First-principles data

IrBrF2 (space group C2/m) | r2SCAN+rVV10 | electron mass (at 4° from [101]): 1.1 m_e | electron mass (along b): 1.2 m_e | electron mass (along [10−1]): 2.2 m_e
monoclinic NaTlZnCl4 (space group P2_1/m) | r2SCAN+rVV10 | electron mass (along c): 0.70 m_e | electron mass (along b): 1.1 m_e | electron mass (normal to the bc plane): 2.7 m_e
tetragonal SrPr2Sc2O7 (space group I4/mmm) | r2SCAN meta-GGA | electron mass (in the ab plane): 0.65 m_e | electron mass (along c): 0.73 m_e
triclinic ZnTaO3 (space group P-1) | r2SCAN meta-GGA | electron mass (at 6° from b): 0.31 m_e | electron mass (at 9° from a): 0.42 m_e | electron mass (normal to the ab plane): 36 m_e